PBE0-D3(BJ)/SMD//B3LYP-D4 gives the aqueous cleavage of the Si-O bond of Si(OSiH3)F2-OSiH3 (a cluster model of SiO2) by water (helped by NH4⁺) (3 further explicit waters, etchant at 1 mol/L, associative path) (remark: this method missed its lab check; in ωB97M-V/SMD it lies below a neighboring minimum, so is no barrier from that side) a Gibbs energy of the third transition state relative to the separated reactants (H transfer, 25 °C) of 50.1 kJ/mol.